First-principles data

formula  symmetry  method  result
As1 Be1 Sb1 (001)  P4₁2₁2, tetragonal  DFT (r2SCAN)  valence band maximum below the vacuum level 5.0 eV
Cs1 F6 Lu1 Zn1  Pnma, orthorhombic  PBE0  net spin moment 0.0 Bohr magnetons per atom
S4 Tm3  C2/m, monoclinic  DFT (r2SCAN)  volume per atom 23 A^3/atom
Sc4Pd3AuHg4  P4mm  DFT (r2SCAN)  volumetric mass density 11.10 g/cm³; energy relative to competing phases -5 meV per atom; E_coh per atom 3.51 eV per atom; total DOS at the Fermi energy 0.33 per eV per atom